| Formula | Symmetry | Method | Result |
|---|---|---|---|
| hexagonal La$_3$BeTiS$_7$ | #173 | DFT (r2SCAN) | 5d orbital population per La atom (occupied states) 1.7; 4f orbital population per La atom (occupied states) 0.2; centroid of the occupied La 4f PDOS (E$_{VBM}$ = 0) -2.54 eV; 3d orbital population per Ti atom (occupied states) 2.7; centroid of the occupied Ti 3d PDOS (E$_{VBM}$ = 0) -3.24 eV; 3p orbital population per S atom (occupied states) 4.6 |
| Ti2ON | P4/mmm | DFT (r2SCAN) | 3d orbital population per Ti atom (occupied states) 2.6; Ti 3d-band center vs. E$_F$ (occupied states) -3.64 eV; 2p orbital population per O atom (occupied states) 5.0; O 2p-band center vs. E$_F$ (occupied states) -8.02 eV; 2p orbital population per N atom (occupied states) 4.2; N 2p-band center vs. E$_F$ (occupied states) -5.67 eV |
| cubic TiTaCrCo | #216 | DFT (r2SCAN) | 3d orbital population per Ti atom (occupied states) 2.9; Ti 3d-band center vs. E$_F$ (occupied states) -1.96 eV; 5d orbital population per Ta atom (occupied states) 4.1; Ta 5d-band center vs. E$_F$ (occupied states) -2.49 eV; 3d orbital population per Cr atom (occupied states) 5.4; Cr 3d-band center vs. E$_F$ (occupied states) -1.34 eV |
| CaSe2 | Pa-3 | r2SCAN+rVV10 | 4p orbital population per Se atom (occupied states) 4.8; centroid of the occupied Se 4p PDOS (E$_{VBM}$ = 0) -1.85 eV |
| orthorhombic Dy$_2$Ni$_3$Si$_5$ | #72 | DFT (r2SCAN) | 5d orbital population per Dy atom (occupied states) 2.5; Dy 5d-band center vs. E$_F$ (occupied states) -3.38 eV; 3d orbital population per Ni atom (occupied states) 8.9; Ni 3d-band center vs. E$_F$ (occupied states) -2.86 eV; 3p orbital population per Si atom (occupied states) 2.9; Si 3p-band center vs. E$_F$ (occupied states) -4.32 eV |
| NbV2Ru3 | P4/mmm | DFT (r2SCAN) | 4d orbital population per Nb atom (occupied states) 4.2; Nb 4d-band center vs. E$_F$ (occupied states) -2.27 eV; 3d orbital population per V atom (occupied states) 3.8; V 3d-band center vs. E$_F$ (occupied states) -3.04 eV; 4d orbital population per Ru atom (occupied states) 7.3; Ru 4d-band center vs. E$_F$ (occupied states) -3.32 eV |
| Cs2NaAsF6 | Fm-3m | DFT (r2SCAN) | 5p orbital population per Cs atom (occupied states) 5.9; centroid of the occupied Cs 5p PDOS (E$_{VBM}$ = 0) -6.37 eV; 4s orbital population per As atom (occupied states) 1.8; centroid of the occupied As 4s PDOS (E$_{VBM}$ = 0) -7.31 eV; 4p orbital population per As atom (occupied states) 1.2; centroid of the occupied As 4p PDOS (E$_{VBM}$ = 0) -5.19 eV |
| trigonal PbNiCr$_2$O$_8$ | #164 | r2SCAN+U | 6s orbital population per Pb atom (occupied states) 1.9; centroid of the occupied Pb 6s PDOS (E$_{VBM}$ = 0) -5.18 eV; 6p orbital population per Pb atom (occupied states) 0.7; centroid of the occupied Pb 6p PDOS (E$_{VBM}$ = 0) -3.31 eV; 3d orbital population per Ni atom (occupied states) 8.1; centroid of the occupied Ni 3d PDOS (E$_{VBM}$ = 0) -2.26 eV |
| orthorhombic Pd$_3$Ge | #71 | DFT (r2SCAN) | 4d orbital population per Pd atom (occupied states) 9.3; Pd 4d-band center vs. E$_F$ (occupied states) -2.93 eV; 4s orbital population per Ge atom (occupied states) 1.4; Ge 4s-band center vs. E$_F$ (occupied states) -9.42 eV; 4p orbital population per Ge atom (occupied states) 2.6; Ge 4p-band center vs. E$_F$ (occupied states) -4.45 eV |
| monoclinic Cd$_2$ScNbO$_6$ | #14 | DFT (r2SCAN) | 2p orbital population per O atom (occupied states) 5.0; centroid of the occupied O 2p PDOS (E$_{VBM}$ = 0) -1.91 eV |
| C6H2O2Cl4·3H2O | P-1 | r2SCAN+rVV10 | 3p orbital population per Cl atom (occupied states) 5.0; centroid of the occupied Cl 3p PDOS (E$_{VBM}$ = 0) -3.94 eV |
| rhombohedral Rb$_4$Y$_3$ScS$_8$ | #166 | r2SCAN+rVV10 | 4p orbital population per Rb atom (occupied states) 6.0; centroid of the occupied Rb 4p PDOS (E$_{VBM}$ = 0) -10.24 eV; 4d orbital population per Y atom (occupied states) 1.7; 3d orbital population per Sc atom (occupied states) 1.5; 3p orbital population per S atom (occupied states) 5.0; centroid of the occupied S 3p PDOS (E$_{VBM}$ = 0) -1.49 eV |
| Ba3LaTi4O12 | P4/mmm | r2SCAN+U | 3d orbital population per Ti atom (occupied states) 2.0; Ti 3d-band center vs. E$_F$ (occupied states) -5.52 eV; 2p orbital population per O atom (occupied states) 5.0; O 2p-band center vs. E$_F$ (occupied states) -4.93 eV |
| monoclinic C$_{10}$H$_9$BrClNO$_2$ | #4 | r2SCAN+rVV10 | 2p orbital population per N atom (occupied states) 3.9; centroid of the occupied N 2p PDOS (E$_{VBM}$ = 0) -4.96 eV; 4p orbital population per Br atom (occupied states) 5.0; centroid of the occupied Br 4p PDOS (E$_{VBM}$ = 0) -1.86 eV; 3p orbital population per Cl atom (occupied states) 5.2; centroid of the occupied Cl 3p PDOS (E$_{VBM}$ = 0) -2.23 eV |
| tetragonal MgCo$_4$Al$_8$ | #139 | DFT (r2SCAN) | 3d orbital population per Co atom (occupied states) 8.1; Co 3d-band center vs. E$_F$ (occupied states) -1.86 eV; 3p orbital population per Al atom (occupied states) 2.4; Al 3p-band center vs. E$_F$ (occupied states) -4.04 eV |
| tetragonal SrIrGa | #129 | DFT (r2SCAN) | 5d orbital population per Ir atom (occupied states) 8.2; Ir 5d-band center vs. E$_F$ (occupied states) -2.60 eV; 4s orbital population per Ga atom (occupied states) 1.4; Ga 4s-band center vs. E$_F$ (occupied states) -6.58 eV; 4p orbital population per Ga atom (occupied states) 2.6; Ga 4p-band center vs. E$_F$ (occupied states) -2.68 eV |
| Ba2Zn6Sn3 | P-62m | DFT (r2SCAN) | 5p orbital population per Sn atom (occupied states) 4.1; Sn 5p-band center vs. E$_F$ (occupied states) -2.47 eV |
| Cr4P3 | Cmcm | DFT (r2SCAN) | 3d orbital population per Cr atom (occupied states) 5.1; Cr 3d-band center vs. E$_F$ (occupied states) -2.41 eV; 3p orbital population per P atom (occupied states) 3.8; P 3p-band center vs. E$_F$ (occupied states) -4.30 eV |
| Fe5O3F7 | C2 | r2SCAN+U | 3d orbital population per Fe atom (occupied states) 5.8; centroid of the occupied Fe 3d PDOS (E$_{VBM}$ = 0) -5.55 eV; 2p orbital population per O atom (occupied states) 5.2; centroid of the occupied O 2p PDOS (E$_{VBM}$ = 0) -3.72 eV; 2p orbital population per F atom (occupied states) 5.7; centroid of the occupied F 2p PDOS (E$_{VBM}$ = 0) -5.75 eV |
| orthorhombic Sr$_2$Ga$_5$Ge | #63 | DFT (r2SCAN) | 4p orbital population per Ge atom (occupied states) 3.3; Ge 4p-band center vs. E$_F$ (occupied states) -2.55 eV |
| monoclinic La$_2$Sc$_3$Rh$_2$ | #12 | DFT (r2SCAN) | 5d orbital population per La atom (occupied states) 2.4; La 5d-band center vs. E$_F$ (occupied states) -1.56 eV; 4f orbital population per La atom (occupied states) 0.1; La 4f-band center vs. E$_F$ (occupied states) -1.52 eV; 3d orbital population per Sc atom (occupied states) 1.7; Sc 3d-band center vs. E$_F$ (occupied states) -1.75 eV |
| cubic La$_4$Rh$_7$P$_6$ | #229 | DFT (r2SCAN) | 5d orbital population per La atom (occupied states) 2.2; La 5d-band center vs. E$_F$ (occupied states) -3.61 eV; 4f orbital population per La atom (occupied states) 0.2; La 4f-band center vs. E$_F$ (occupied states) -2.83 eV; 4d orbital population per Rh atom (occupied states) 8.2; Rh 4d-band center vs. E$_F$ (occupied states) -3.05 eV |
| hexagonal Ti$_3$C$_2$Bi | #194 | DFT (r2SCAN) | 6p orbital population per Bi atom (occupied states) 3.5 |
| orthorhombic InAlO$_3$ | #62 | DFT (r2SCAN) | 5s orbital population per In atom (occupied states) 0.5; centroid of the occupied In 5s PDOS (E$_{VBM}$ = 0) -4.75 eV; 5p orbital population per In atom (occupied states) 0.7; centroid of the occupied In 5p PDOS (E$_{VBM}$ = 0) -3.04 eV; 3p orbital population per Al atom (occupied states) 0.7; centroid of the occupied Al 3p PDOS (E$_{VBM}$ = 0) -3.75 eV |
| alpha-selenium dioxide | - | r2SCAN+rVV10 | 4p orbital population per Se atom (occupied states) 2.1; centroid of the occupied Se 4p PDOS (E$_{VBM}$ = 0) -4.92 eV; 2p orbital population per O atom (occupied states) 4.7; centroid of the occupied O 2p PDOS (E$_{VBM}$ = 0) -2.70 eV |
| tetragonal La$_2$Pt$_4$Zn$_3$Sn | #115 | DFT (r2SCAN) | 5d orbital population per La atom (occupied states) 2.1; La 5d-band center vs. E$_F$ (occupied states) -2.86 eV; 4f orbital population per La atom (occupied states) 0.2; La 4f-band center vs. E$_F$ (occupied states) -2.08 eV; 5d orbital population per Pt atom (occupied states) 9.2; Pt 5d-band center vs. E$_F$ (occupied states) -3.40 eV |
| hexagonal MgZr$_6$Bi$_2$ | #189 | DFT (r2SCAN) | 4d orbital population per Zr atom (occupied states) 3.2; Zr 4d-band center vs. E$_F$ (occupied states) -1.24 eV; 6s orbital population per Bi atom (occupied states) 1.6; Bi 6s-band center vs. E$_F$ (occupied states) -11.61 eV; 6p orbital population per Bi atom (occupied states) 3.7; Bi 6p-band center vs. E$_F$ (occupied states) -3.35 eV |
| C7H5F2NO2 | P212121 | r2SCAN+rVV10 | 2p orbital population per N atom (occupied states) 3.5; centroid of the occupied N 2p PDOS (E$_{VBM}$ = 0) -5.63 eV; 2p orbital population per F atom (occupied states) 5.3; centroid of the occupied F 2p PDOS (E$_{VBM}$ = 0) -5.86 eV |
| hexagonal TiVCAs | #186 | DFT (r2SCAN) | 4s orbital population per As atom (occupied states) 1.6; As 4s-band center vs. E$_F$ (occupied states) -11.58 eV; 4p orbital population per As atom (occupied states) 3.7; As 4p-band center vs. E$_F$ (occupied states) -3.78 eV |
| monoclinic C$_5$H$_4$N$_2$O$_5$Pb | #14 | r2SCAN+rVV10 | 6s orbital population per Pb atom (occupied states) 1.9; centroid of the occupied Pb 6s PDOS (E$_{VBM}$ = 0) -4.97 eV; 6p orbital population per Pb atom (occupied states) 0.9; centroid of the occupied Pb 6p PDOS (E$_{VBM}$ = 0) -3.48 eV; 2p orbital population per C atom (occupied states) 2.3; centroid of the occupied C 2p PDOS (E$_{VBM}$ = 0) -5.67 eV |
| rhombohedral TlAg$_2$RhF$_6$ | #148 | DFT (r2SCAN) | 6s orbital population per Tl atom (occupied states) 1.9; centroid of the occupied Tl 6s PDOS (E$_{VBM}$ = 0) -3.24 eV; 6p orbital population per Tl atom (occupied states) 0.5; centroid of the occupied Tl 6p PDOS (E$_{VBM}$ = 0) -4.37 eV; 4d orbital population per Ag atom (occupied states) 9.9; centroid of the occupied Ag 4d PDOS (E$_{VBM}$ = 0) -1.73 eV |
| monoclinic C$_{10}$H$_9$N | #14 | r2SCAN+rVV10 | 2p orbital population per C atom (occupied states) 2.8; centroid of the occupied C 2p PDOS (E$_{VBM}$ = 0) -4.62 eV; 1s orbital population per H atom (occupied states) 0.7; centroid of the occupied H 1s PDOS (E$_{VBM}$ = 0) -5.32 eV; 2p orbital population per N atom (occupied states) 3.6; centroid of the occupied N 2p PDOS (E$_{VBM}$ = 0) -3.26 eV |